1. Ge(100)-(2×1), with one H on each dimer atom, etch step (*Ge)GeH3 + *Ge-H → *Ge + *Ge + GeH4(g) (GeH4 leaving, with a neighbour's H; once the site has reacted with 2 H2), 1.28 nm² cell: HSE06-D3(BJ)//r2SCAN+rVV10 with a ωB97M-V cluster correction (remark: r2SCAN+rVV10 missed its lab check on barriers; may include the relief of strain in an etched pit) backward activation energy Ea,b (adsorbed products as reference) 0.17 eV